Within DFT (LDA), triclinic F$_2$H$_3$ in P1, no. 1 (P = 3 GPa) is found to have a lowest optical phonon at the zone centre (negative if imaginary) of 50.85 cm⁻¹.
Within DFT-HSE06, C15 Cr$_2$Ta (-2% uniaxial deformation along [111]) is found to have a density of states within about 0.2 eV of the Fermi level of 0.528 states/eV per atom, an energy relative to the unstrained cell of 4.490 meV/atom and a uniaxial stress, positive in tension of -5.414 GPa.